Compound & Symmetry & System & Theory & Result \\
\hline
Mg2ZnS3 & Cc & - & r2SCAN meta-GGA & crystallographic density Dx 2.69 g/cm³; energy relative to competing phases 31 meV atom⁻¹; cohesive energy 3.71 eV/atom \\
Li₄Sn₃O₈ & P4₁32, no. 213 & - & r2SCAN meta-GGA & ion-clamped dielectric constant (r²SCAN) 3.42 \\
ordered CdSn₀.₅Si₀.₅As₂ & I-4, no. 82 & - & HSE06 hybrid DFT & computed minimum vertical gap between the valence and conduction bands 0.92 eV; computed Eg (with SOC) 0.84 eV \\
Mn5Co3 & Cmmm & (001) surface & r2SCAN meta-GGA & surface energy per unit area 2.28 J m⁻² \\
Sr₃Hg₂Tl & Cmmm, no. 65 & - & r2SCAN+rVV10 & Wulff shape elongation 1.01; flatness of the equilibrium crystal habit 1.019; largest {hkl} Wulff area fraction 24 %; weighted surface energy γ̄ (Wulff shape) 0.72 J m⁻²; 5 nm particle formation energy -0.397 eV/atom; sphericity of the Wulff shape 0.95 \\
V20PtSi4C7 & Cmm2 & (221) surface & r2SCAN meta-GGA & surface energy per unit area 2.61 J m⁻² \\
TaNiB & Cmcm, no. 63 & (010) face, non-spin-polarized & r2SCAN+rVV10 & surface energy per unit area 3.39 J m⁻² \\
ErNb₂Fe₉ & R-3m, no. 166 & (11-26) face & r2SCAN meta-GGA & vacuum work function 4.06 eV \\